Simulation summary

HSE gives the N-N pair (N_O–N_O) in ferroelectric orthorhombic hafnium oxide (charge +3, spin 1/2, on the O site with 3 Hf at a mean 2.10 Å and the O site with 4 Hf at a mean 2.18 Å, about C1 symmetry, nucleus: Hf with 6 O at 1.96 to 2.35 Å and 2 N at 2.21 to 2.70 Å, 2.7 Å from the atom with the most spin) (remark: the electron may be partly the host's own; the isotropic part lacks core polarization) a principal ¹⁷⁷Hf hyperfine value (smallest in size) of 60.6 MHz, a principal ¹⁷⁷Hf hyperfine value (middle in size) of 61.2 MHz and a principal ¹⁷⁷Hf hyperfine value (largest in size) of 81.6 MHz.

r²SCAN ΔSCF on r²SCAN+rVV10 geometries gives a Mn atom (in C7H9Mn; bonded to 5 C, and to Si of the surface) of the adsorbed product of the step Si-H* + Mn(EtCp)2 → Si-Mn(EtCp)* + EtCpH on H-terminated Si(100)-(2×1) (one H per dimer atom) (areal coverage of 0.85 per square nanometer) (remark: not checked against measurements; the free molecule's spin state is unsure; the product may have lower forms; less sure, as electrons probably drifted into a level that the hole pulls down; about the mean of a spin-split line; less sure for a transition metal in a compound) a core-level Mn 2p3/2 binding-energy shift (relative to Mn bonded to 8 C in gaseous Mn(MeCp)(CO)3) of -0.64 eV and a final-state (screening) part of the Mn 2p3/2 shift (relative to Mn bonded to 8 C in gaseous Mn(MeCp)(CO)3) of -0.81 eV.

rev-vdW-DF2 predicts that the band of the O-H stretch of weakly hydrogen-bonded OH bonded to Si (one mode per cell) at the reacting site after the step O-H* + Si(nPr)(OMe)3 → O-Si(OMe)3* + C3H8 on hydroxylated (101) face of α-cristobalite SiO2 with 4.9 OH nm⁻² present as single silanols (A_cell = 1.6 nm²) (remark: such values missed their lab check in r2SCAN+rVV10; the product may have lower forms) has a harmonic wavenumber of 3573 cm-1.

r²SCAN on r²SCAN+rVV10 geometries predicts that reacted SO2 (split into 2 × O (on Si and Ti) and S (on Si and Ti)) on bare C54-TiSi2(001) (coverage 0.64 per nm²) (remark: the thin slab distorts; the surface is metastable, as it has a lower form; other products may be lower) has a work function with the adsorbate of 4.19 eV.

RPBE on rescaled r²SCAN geometries predicts that the Mn-C pair (Mn on Ru's site and interstitial C) in Ru (space group P63/mmc) (96-site supercell, 4.50 Å apart, sharing 1 host neighbour, C beside 6 Ru) (remark: not checked against measurements; the functionals find different magnetic states) has a binding energy (positive if they attract) of 0.038 eV.

r²SCAN+rVV10 predicts that a surface O atom (bonded to Zn, and to Si of the adsorbate; accepting an H bond from O; level with the adsorbate-free surface's top heavy atom) beside the adsorbed product of the step O-H* + SiCl4 → O-SiCl3* + HCl on hydroxylated wurtzite ZnO(10-10) with 3.0 terminal OH, 3.0 bridging OH and 3.0 H2O per nm² (areal coverage of 0.75 per square nanometer) (remark: the product may have lower forms) has a bond length O-Zn of 1.94 Å, a bond length O-Si (to the adsorbate) of 1.58 Å and a hydrogen-bond length from H to its acceptor (accepted from O) of 1.89 Å.

r²SCAN+rVV10 predicts that the reaction Zr* + F* + SiH4(g) → ZrH* + SiH3F(g) at a top Zr atom (originally bonded to 6 F) on (-111) surface of β-ZrF4 (A = 1.80 nm² per surface cell) (remark: not checked against measurements) has a reaction energy of the ligand's uptake of 1.23 eV.

ωB97X-D3(BJ) predicts that the pre-reaction complex of the gas-phase ligand exchange ScBr3 + SiH2I2 → ScBr2I + SiH2BrI (multiplicity = 1) has a Sc-Br distance (bond that the reaction breaks) of 2.44 Å, a Sc-Br Mayer bond order (bond that the reaction breaks) of 1.00, a Si-I distance (bond that the reaction breaks) of 2.47 Å, a Si-I Mayer bond order (bond that the reaction breaks) of 0.96, a Sc-I distance (bond that the reaction forms) of 2.85 Å and a Sc-I Mayer bond order (bond that the reaction forms) of 0.52.

DD-RSH-CAM gives Ti on Mg's site in Mg3CdTe4 (space group P-43m) (an ordered alloy) (remark: this method missed its lab check on levels) an emission width at 300 K (electron capture at charge +1) of 0.32 eV.

ωB97M-V//r²SCAN+rVV10 gives the reaction WF5* → WF4* + F* (further dissociation; following WF6 → WF5* + F*; the grafted W is bonded to three O of the surface) on clean (0001) facet of α-phase Al2O3 (lateral cell area of 1.37 nm²) (remark: not checked against measurements; the starting surface has a lower form) a reaction energy of -0.41 eV and a reaction energy (to the product, at the best site found) of -1.08 eV.

r²SCAN + harmonic transition-state theory gives diffusion of interstitial F in tetragonal Nb4N3 (space group I4/mmm) (resting configuration: F on an N site, N pushed out, direction of fastest diffusion, weak anisotropy) (remark: not checked against measurements; the lowest interstitial has a host atom off its site, which may take a high barrier to reach; most of the impurity would be trapped at vacancies, so a measured diffusivity would be lower) a log10 of the diffusivity in m²/s (100 °C) of -49.1, a log10 of the diffusivity in m²/s (400 °C) of -30.0, a log10 of the diffusivity in m²/s (800 °C) of -21.1, an activation energy of diffusion (Arrhenius slope at 400 °C) of 3.17 eV and a log10 of the diffusion prefactor D0 in m²/s (400 °C) of -6.2.

r²SCAN+rVV10 predicts that a 6-atom molybdenum nucleus on the clean α-MoO3(010) surface (lowest-energy flat-lying configuration) has a net Hirshfeld spin moment on the cluster of 0.1 μB.